1. reaction Rh(EtCp)(cod)* → Rh(cyclo[C(CHCH3)CHCHCHCH])(cod)* + H* on Rh(100), cod: 1,5-cyclooctadiene: harmonic transition-state theory on RPBE//rev-vdW-DF2 (remark: an adsorbed state has a lower form, perhaps behind a barrier; the reactant is unbound in this method, so this means little) lg(k_fwd/s⁻¹) at 200 °C 10.1, lg(k_fwd/s⁻¹) at 300 °C 10.6, lg(k_fwd/s⁻¹) at 400 °C 11.0